DFT results

We ran rev-vdW-DF2 on H₂O₂ on the (111) surface of rhodium precovered with 3.0 CH₂CHCH₂ species per nm² (1.01 nm² of surface per periodic cell) and found that its d(O_ads–Rh_surf), shortest is 2.31 angstrom, its maximum O-H bond length within the adsorbate is 1.01 angstrom and its d(O–O) in the adsorbate is 1.48 angstrom.